Calculated properties

T-phase (P42/nmc) HfO₂ (101) film with 5 layers of metal ions and vacuum on both sides, 5 adsorbed H₂O per face per 45 Å² surface unit cell, indices based on a 3.6 × 3.6 × 5.2 Å unit cell / r²SCAN+rVV10 (remark: not checked against measurements; it may have no barrier to the lower form; only metastable) / vertical distance from cation layer 1 to cation layer 2, counted from the surface and averaged over the upper and lower faces 2.960 Å / vertical distance from cation layer 2 to cation layer 3, counted from the surface and averaged over the upper and lower faces 2.939 Å
a free-standing (-101) film of 8 cation layers cut from monoclinic (P21/c) Hf0.5Zr0.5O2, Hf and Zr in alternate planes, with 3 HCl taken up on each face per 35 Å² cell / r²SCAN+rVV10 (remark: not checked against measurements) / vertical distance from cation layer 1 to cation layer 2, counted from the surface and averaged over the upper and lower faces 2.056 Å / vertical distance from cation layer 2 to cation layer 3, counted from the surface and averaged over the upper and lower faces 1.995 Å / vertical distance from cation layer 3 to cation layer 4, counted from the surface and averaged over the upper and lower faces 1.982 Å / vertical distance from cation layer 4 to cation layer 5, counted from the surface and averaged over the upper and lower faces 2.000 Å
theta-Al₂O₃ (010) slab model (space group C2/m, 12 cation layers, no substrate), 11.8 x 2.9 x 5.6 Å reference cell for hkl, uncovered surfaces / r²SCAN+rVV10 (remark: not checked against measurements) / interlayer spacing between cation layers 1 and 2 (numbered from the surface with the higher vacuum level) 1.670 Å / interlayer spacing between cation layers 2 and 3 (numbered from the surface with the higher vacuum level) 1.373 Å / interlayer spacing between cation layers 3 and 4 (numbered from the surface with the higher vacuum level) 1.502 Å / interlayer spacing between cation layers 4 and 5 (numbered from the surface with the higher vacuum level) 1.432 Å / interlayer spacing between cation layers 5 and 6 (numbered from the surface with the higher vacuum level) 1.463 Å / interlayer spacing between cation layers 6 and 7 (numbered from the surface with the higher vacuum level) 1.446 Å
a free-standing (011) film of 8 cation layers cut from polar orthorhombic (Pca21) ZrO2, polar axis c, at +1.5% biaxial strain, with 1 × (OH⁻ added on the positive face and H⁺ added on the negative face) per 39 Å² cell / r²SCAN+rVV10 (remark: not checked against measurements) / distance between cation planes 1 and 2, counting from the positively polarised side 1.356 Å / distance between cation planes 2 and 3, counting from the positively polarised side 1.984 Å / distance between cation planes 3 and 4, counting from the positively polarised side 1.701 Å / distance between cation planes 4 and 5, counting from the positively polarised side 1.835 Å / distance between cation planes 5 and 6, counting from the positively polarised side 1.713 Å / distance between cation planes 6 and 7, counting from the positively polarised side 1.879 Å
3-cation-layer free-standing (112̄0) slab of hexagonal wurtzite AlN (P63mc), uncovered surfaces / r²SCAN+rVV10 (remark: not checked against measurements) / vertical distance from cation layer 1 to cation layer 2, counted from the surface and averaged over the upper and lower faces 1.398 Å
self-supporting (001)-cut sheet of tetragonal anatase (I41/amd) TiO₂ made up of 6 layers of cations, uncovered surfaces / r²SCAN+rVV10 (remark: not checked against measurements) / vertical distance from cation layer 1 to cation layer 2, counted from the surface and averaged over the upper and lower faces 2.315 Å / vertical distance from cation layer 2 to cation layer 3, counted from the surface and averaged over the upper and lower faces 2.390 Å / vertical distance from cation layer 3 to cation layer 4, counted from the surface and averaged over the upper and lower faces 2.377 Å
freestanding 6-cation-layer (100) slab cleaved from bulk C2/m β-Ga₂O₃, indexed with a = 12.2 Å, b = 3.0 Å, c = 5.8 Å, (2×1) slab, each surface with 2 adsorbed H₂O per 35 Å² / r²SCAN+rVV10 (remark: not checked against measurements; sensitive to the arrangement of H) / interlayer spacing between cation layers 1 and 2 (numbered from the surface with the higher vacuum level) 2.974 Å / interlayer spacing between cation layers 2 and 3 (numbered from the surface with the higher vacuum level) 2.975 Å / interlayer spacing between cation layers 3 and 4 (numbered from the surface with the higher vacuum level) 2.969 Å / interlayer spacing between cation layers 4 and 5 (numbered from the surface with the higher vacuum level) 2.957 Å / interlayer spacing between cation layers 5 and 6 (numbered from the surface with the higher vacuum level) 2.969 Å
11-cation-layer free-standing (112̄0) slab of hexagonal wurtzite ZnO (P63mc), uncovered surfaces / r²SCAN+rVV10 (remark: not checked against measurements) / vertical distance from cation layer 1 to cation layer 2, counted from the surface and averaged over the upper and lower faces 1.340 Å / vertical distance from cation layer 2 to cation layer 3, counted from the surface and averaged over the upper and lower faces 1.687 Å / vertical distance from cation layer 3 to cation layer 4, counted from the surface and averaged over the upper and lower faces 1.588 Å / vertical distance from cation layer 4 to cation layer 5, counted from the surface and averaged over the upper and lower faces 1.627 Å / vertical distance from cation layer 5 to cation layer 6, counted from the surface and averaged over the upper and lower faces 1.613 Å
c-CeO₂(110) (fluorite, Fm-3m, free-standing slab, 8 cation layers), after adsorption of 4 HF per 42 Å² on each of the two surfaces / r²SCAN+rVV10 (remark: not checked against measurements) / vertical distance from cation layer 1 to cation layer 2, counted from the surface and averaged over the upper and lower faces 1.957 Å / vertical distance from cation layer 2 to cation layer 3, counted from the surface and averaged over the upper and lower faces 1.895 Å / vertical distance from cation layer 3 to cation layer 4, counted from the surface and averaged over the upper and lower faces 1.932 Å / vertical distance from cation layer 4 to cation layer 5, counted from the surface and averaged over the upper and lower faces 1.909 Å